DFT results

Task: estimate the GGA-PBEsol result for Mn incorporated on the Cu sublattice in Sr2Cu (I4/mcm) (1 in every 8 substituted).
Answer: electronic density of states near the Fermi level (within about 0.4 eV) 0.903 states/eV per atom, spin polarisation near the Fermi level -9.55 %, M_tot per cell 3.943 μ_B and largest atomic spin magnetic moment 3.883 μ_B

Task: estimate the DFT-LDA result for Hf2SiAsTe2 (P-4m2).
Answer: electronic density of states near the Fermi level (within about 0.2 eV) 0.235 states/eV per atom, VRH shear modulus G 39.66 GPa, Young's modulus (Voigt–Reuss–Hill average) 95.90 GPa, C11 173.5 GPa, C12 48.65 GPa and C13 27.97 GPa

Q: What does r2SCAN meta-GGA give for a (010)-oriented surface of RbCl2F (Cm) (film 9.2 angstroms in thickness)?
A: The ionisation energy is 6.53 eV.

Task: estimate the r²SCAN+rVV10 result for a (110)-oriented surface of PbZrF6 (Cmme) (film 6.2 angstroms in thickness).
Answer: CBM depth below vacuum 2.83 eV

Task: estimate the SCAN+rVV10 result for Hf2TeSeH2I2 (Pm) (remark: doubtful: it includes the strain energy of another functional's geometry).
Answer: HfTeHI–HfSeHI mixing energy (R3m endmembers as reference) 3.466 meV/atom

Q: What does SevenNet-0 (machine-learned potential) give for Sr2ScCuO6 (Fm-3m)?
A: The volume is 12.6 Å³ per atom.

Task: estimate the HLE16 result for W incorporated on the Ge sublattice in rutile GeO2 (1 in every 16 substituted).
Answer: M_tot per cell 1.925 μ_B and largest atomic spin magnetic moment 1.760 μ_B

Task: estimate the r²SCAN50 result for CsKNiCl5 (Imm2).
Answer: calculated VBM–CBM gap 3.15 eV

Task: estimate the r²SCAN+D3(BJ)-ATM result for TiVO4 (Pmma).
Answer: net magnetization 0.17 μ_B/atom

Task: estimate the GGA-PBEsol result for NiCo (P2/m).
Answer: formation energy from the elements 0.00 eV per atom

Q: What does HSEsol give for Nb substituting for Ta (site 1 of 2) in Ta2WMoC4 (P3m1) (1 in 8)?
A: The electronic density of states near the Fermi level (within about 0.4 eV) is 0.354 states/eV per atom.

Task: estimate the HSE06 hybrid DFT result for the (110) surface of TaCo (Cmcm) (8.5 Å film) (remark: doubtful: it includes the strain energy of another functional's geometry).
Answer: surface energy σ 2.83 J/m^2

Task: estimate the HSE06 hybrid DFT result for MoWO4F4 (C2/m) (remark: doubtful: it includes the strain energy of another functional's geometry).
Answer: WO2F2–MoO2F2 mixing energy (Cmcm endmembers as reference) 6.459 meV/atom

Task: estimate the r²SCAN+SOC result for Pt5PbP (P4/mmm).
Answer: electronic density of states near the Fermi level (within about 0.4 eV) 0.364 states/eV per atom

Task: estimate the GGA-PBEsol result for a neutral Au vacancy in SrAuBi (P63mc) (24-atom cell, from the pure elements) (remark: doubtful).
Answer: E_form 0.71 eV

Q: What does HSE06 hybrid DFT give for a neutral La-on-Y antisite in Na2LaYSe4 (P2/m) (32-site supercell)?
A: The calculated largest spacing between adjacent energy levels near the Fermi level is 2.799 eV and the calculated E_gap (HOMO-LUMO) is 2.799 eV.

Q: What does r2SCAN meta-GGA give for a (10-10)-oriented surface of Zr6SnBi2 (P-62m) (film 13.3 angstroms in thickness)?
A: The mean distance to the closest neighbouring atom is 2.927 Å, the extent of the slab's atomic coordinates along the surface normal is 11.45 Å and the shortest interatomic distance is 2.815 Å.

Q: What does GGA-PBEsol give for a neutral In vacancy (site 4 of 4) in Mg2In9Sn (P4/mmm) (24-atom cell)?
A: The electronic density of states near the Fermi level (within about 0.4 eV) is 0.449 states/eV per atom.

Q: What does BLYP give for a neutral Ge-on-Si antisite (site 5 of 10) in SnGeSi10 (P3m1) (48-atom cell, from the pure elements) (remark: doubtful: it includes the strain energy of another functional's geometry)?
A: The E_form is 0.16 eV.

Q: What does PET-OMat-S (machine-learned potential) give for Hf2Zr3TiIn2 (Fmmm)?
A: The volume is 21.5 Å³ per atom.

Task: estimate the r²SCAN+SOC result for a (001)-oriented surface of LaZnAl (C2/m) (film 10.9 angstroms in thickness) (remark: doubtful: it includes the strain energy of another functional's geometry).
Answer: surface energy σ 0.80 J/m^2

Q: What does r2SCAN meta-GGA give for P incorporated on the Si sublattice (site 11 of 11) in Ge5Si11 (Cm) (1 in every 22 substituted)?
A: The lattice parameter a is 25.36 Å, the lattice parameter b is 3.896 Å, the lattice parameter c is 6.742 Å, the mean distance between the dopant and its 4 nearest neighbours is 2.367 Å and the relative change in mean atomic volume is -0.614 %.

Task: estimate the BLYP result for KCaBrI2 (P21/m) (remark: doubtful: it includes the strain energy of another functional's geometry).
Answer: formation energy from the elements -1.81 eV per atom

Q: What does r2SCAN meta-GGA give for L10 NbIr?
A: The electronic density of states near the Fermi level (within about 0.4 eV) is 0.787 states/eV per atom.